| Formula | Symmetry | Method | Average QTAIM charge of La [e] | Average QTAIM charge of Au [e] | Average QTAIM charge of Al [e] | Average QTAIM charge of Si [e] |
|---|---|---|---|---|---|---|
| rhombohedral Al<sub>6</sub>AuLa<sub>2</sub>Si<sub>4</sub> | R-3m, #166 | r²SCAN | 1.44 | -3.94 | 1.82 | -2.46 |